Calculated properties

Q: What does DFT-r2SCAN give for SrTiSb2 (R-3m)?
A: The formation enthalpy is -0.8 eV/atom.